r2SCAN meta-GGA run on TcFeRuSi (F-43m) finished: formation energy = -0.4 eV per atom
r2SCAN+rVV10 run on MgIrAs2Se6 (Pbca) finished: formation energy = -0.4 eV per atom